Calculated properties

| crystal | symmetry | system | method | result |
|---|---|---|---|---|
| In2Ni2Sb | P-3m1 | at the lattice parameters of Au2In2Sb | LDA | density of states within about 0.2 eV of the Fermi energy 0.617 states/eV per atom |
| ZrIr2Pt | P4/mmm | - | BEEF-vdW | density of states within about 0.2 eV of the Fermi energy 0.520 states/eV per atom; average Fermi velocity 5.543 10⁵ m/s; directionally averaged bare plasma frequency 5.359 eV; in-plane Drude plasma frequency 5.525 eV; c-axis Drude plasma frequency 5.010 eV; direction-averaged ρλ 10.71 10⁻¹⁶ Ω m² |
| Mg3S4Sc | Cmmm | - | HSE06 | density of states within about 0.2 eV of the Fermi energy 0.238 states/eV per atom |
| Sc2RuGa | P4/mmm | at 1.5 GPa | r2SCAN | density of states within about 0.2 eV of the Fermi energy 0.377 states/eV per atom; average Fermi velocity 5.496 10⁵ m/s |
| BiSc4Te4 | C2/m | - | PBEsol | density of states within about 0.2 eV of the Fermi energy 0.342 states/eV per atom |
| vanadium ditelluride (VTe2) | P-3m1 | - | LDA (VWN) | density of states within about 0.2 eV of the Fermi energy 0.942 states/eV per atom; average Fermi velocity 1.956 10⁵ m/s; degree of spin polarisation around EF 49.32 %; maximum local spin moment 1.140 μ_B |
| C2SiV | R3m | at the lattice parameters of MoSiC2 | LDA | density of states within about 0.2 eV of the Fermi energy 0.612 states/eV per atom; average Fermi velocity 2.202 10⁵ m/s |
| CTaZr | P21/m | - | r2SCAN | density of states within about 0.2 eV of the Fermi energy 0.683 states/eV per atom; directionally averaged bare plasma frequency 3.709 eV; direction-averaged ρλ 13.12 10⁻¹⁶ Ω m² |
| InAl3N3As | R3m | +1.5% biaxial strain in the (0001) plane, other dimensions held | optB86b-vdW | density of states within about 0.2 eV of the Fermi energy 0.115 states/eV per atom |
| Au2RhY | I4/mmm | - | BEEF-vdW | density of states within about 0.2 eV of the Fermi energy 0.337 states/eV per atom; average Fermi velocity 5.182 10⁵ m/s |
| SrPdP | I41md | - | SG4 | density of states within about 0.2 eV of the Fermi energy 0.427 states/eV per atom; arithmetic mean of the Voigt and Reuss shear moduli 38.41 GPa; Young's modulus (Voigt–Reuss–Hill average) 100.3 GPa; second-order elastic constant C11 120.2 GPa; second-order elastic constant C12 55.99 GPa; second-order elastic constant C13 67.55 GPa |
| BaSiSrZn | R3m | - | HSE06 | density of states within about 0.2 eV of the Fermi energy 0.333 states/eV per atom; average Fermi velocity 2.655 10⁵ m/s |